Calculations on Al_Zn in CdZn4Te4Se in Imm2 (4d site at (0, 0.4, 0.03)) with DD-RSH-CAM yield an E(+/0) - E_VBM of 2.47 eV and an E_CBM - E(+/0) of 0.02 eV.
With r2SCAN with HSE06 band edges, we obtain for Li_Cd in hawleyite (CdS) (remark: further charges may be stable) an E(+/−) - E_VBM of 0.31 eV and an E_CBM - E(+/−) of 1.80 eV.